DFT results

CrBeB [Pnma] (no spin) was studied in r2SCAN, where its mass density equals 5.04 g cm⁻³, its cohesive energy (E_coh) equals 4.79 eV atom⁻¹ and its DOS at the Fermi level equals 0.48 per eV per atom.

Hf3AlC2 MAX phase [P6_3/mmc, No. 194] was studied in r2SCAN, where its mass density equals 10.65 g cm⁻³, its ΔE vs. competing phases equals -1 meV per atom, its cohesive energy (E_coh) equals 7.22 eV atom⁻¹ and its DOS at the Fermi level equals 0.22 per eV per atom. As measured, it has a density of 10.65 g/cm³ (theoretical density from lattice parameters).

Within r²SCAN+U, CaNiF5 [C2/c] is found to have a mass density of 3.37 g cm⁻³.

Ti2SiO6 [P-1, No. 2] was studied in r2SCAN, where its mass density equals 3.76 g cm⁻³, its ΔE vs. competing phases equals 56 meV per atom and its cohesive energy (E_coh) equals 6.62 eV atom⁻¹.

Within r2SCAN, the radium lead oxide Ra2PbO4 [Pnma, No. 62] is found to have a mass density of 8.19 g cm⁻³, a ΔE vs. competing phases of 113 meV per atom and a cohesive energy (E_coh) of 4.45 eV atom⁻¹.

the barium strontium chloride Ba2SrCl6 [P-62m, No. 189] was studied in r²SCAN+rVV10, where its mass density equals 3.88 g cm⁻³, its ΔE vs. competing phases equals -4 meV per atom and its cohesive energy (E_coh) equals 4.59 eV atom⁻¹.

trisodium antimonate [P2/c, No. 13] was studied in PBE, where its mass density equals 4.14 g cm⁻³, its ΔE vs. competing phases equals -90 meV per atom and its cohesive energy (E_coh) equals 3.93 eV atom⁻¹.

Within r2SCAN, the titanium chromium carbide Ti2CrC3 [P-3m1, No. 164] is found to have a mass density of 5.28 g cm⁻³, a ΔE vs. competing phases of 48 meV per atom, a cohesive energy (E_coh) of 6.56 eV atom⁻¹ and a DOS at the Fermi level of 0.25 per eV per atom.

Within PBE, the silver fluoride AgF4 [I4_1md, No. 109] is found to have a mass density of 4.05 g cm⁻³, a ΔE vs. competing phases of 55 meV per atom, a cohesive energy (E_coh) of 2.20 eV atom⁻¹ and a DOS at the Fermi level of 0.27 per eV per atom.

Within r2SCAN, intermetallic Rb4Sn [Im-3m, No. 229] is found to have a mass density of 2.18 g cm⁻³, a ΔE vs. competing phases of 120 meV per atom, a cohesive energy (E_coh) of 1.28 eV atom⁻¹ and a DOS at the Fermi level of 0.47 per eV per atom.

Mg4InSbTe4 [R3m] was studied in r2SCAN, where its mass density equals 4.10 g cm⁻³, its ΔE vs. competing phases equals 24 meV per atom and its cohesive energy (E_coh) equals 2.96 eV atom⁻¹.

Within r²SCAN+rVV10, vanadium difluoride [P312, No. 149] is found to have a mass density of 3.94 g cm⁻³, a ΔE vs. competing phases of 158 meV per atom and a cohesive energy (E_coh) of 5.13 eV atom⁻¹. Experimentally, VF2 (P42/mnm) has a density of 3.96 g/cm³ (293 K).

Co3OF4 [Imm2, No. 44] was studied in r²SCAN+U, where its mass density equals 4.93 g cm⁻³.

Within r²SCAN+rVV10, Bi25O24Cl27 [P1, No. 1] (spin-paired calculation) is found to have a mass density of 6.54 g cm⁻³ and a cohesive energy (E_coh) of 3.67 eV atom⁻¹.

the praseodymium lutetium oxide PrLuO3 [Cmcm, No. 63] was studied in r2SCAN, where its mass density equals 8.58 g cm⁻³.

Within r²SCAN+U, Cs3YFe2O6 [P-3m1] is found to have a mass density of 4.43 g cm⁻³ and a ΔE vs. competing phases of 200 meV per atom.